PBE run on Co2PtNi9 [P4/mmm], Cu substituting for Ni (site 4 of 4), 5.56% Cu finished: density of states within about 0.4 eV of the Fermi level = 1.450 states/eV per atom, spin polarisation near the Fermi level = -64.90 %, net spin moment of the cell = 17.85 μB, largest spin moment on one atom = 1.800 μB
PBE run on Zn4SSe2Te(11-20) surface [P3m1, no. 156], 4.1 Å thin film finished: electron affinity = 3.18 eV
LDA run on Sb, (0001) film, about 15 Å thick finished: density of states within about 0.2 eV of the Fermi level = 0.113 states/eV per atom
PET-OMat-S (machine-learned potential) run on HfTiSbP [P63mc] finished: formation energy = -0.94 eV per atom
PBE run on Co2AlSi2 [P-3m1, no. 164], Ni_Al center, substitution level 1/6 finished: lattice constant a = 3.923 Å, lattice constant c = 4.620 Å, mean distance from the doped site to its 6 nearest neighbours = 2.382 Å, change in volume per atom = -0.481 %
optB88-vdW run on LiGaS2 [I-42d, no. 122] finished: hole mass (harmonic mean over directions) = 0.571 m_e
PBEsol run on TaZrN, (100)-oriented slab, roughly 8 Å in thickness, outermost Zr sites occupied by Nb finished: work function = 4.21 eV
GFN1-xTB (tight binding) run on NbW3S4Se4 [P3m1, no. 156], neutral Nb_W center (site 2 of 3), 36-site supercell finished: density of states within about 0.4 eV of the Fermi level = 0.433 states/eV per atom
MACE-MPA-0 (machine-learned potential) run on CuBiO3 [R-3c] finished: bulk modulus = 78 GPa
PBEsol run on HgZnTe2(11-20) surface [R3m, no. 160], 8.9 Å thin film finished: electron affinity = 3.96 eV
LDA run on GaAlNP [Pmm2, no. 25], Sn_Ga center, substitution level 1/8 finished: density of states within about 0.4 eV of the Fermi level = 0.070 states/eV per atom
PBE+D4 run on GaAl3PSb2As [Pm, no. 6] finished: formation energy = -0.24 eV per atom